Calculated properties

amorphous InGaZnO4 with 6.9 OH groups/nm², surface O atom (bonded to Zn and 2 Ga, and to In of the adsorbate; 0.5 Å below the adsorbate-free surface's top heavy atom) beside the adsorbed product of the step O-In(acac)2* + H2O → O-In(OH)(acac)* + Hacac (earlier: In(acac)3 binds at O-H and loses acac as Hacac), coverage 0.86 per nm²; r2SCAN+rVV10 (remark: one small patch, and a learned potential made the glass; the surface is metastable, as it has a lower form; the product may have lower forms); d(O–Zn): 1.92 Å; distance from O to its nearest bonded Ga neighbour: 1.93 Å; max. O-Ga bond distance: 2.12 Å; O–In bond length to the adsorbate: 2.16 Å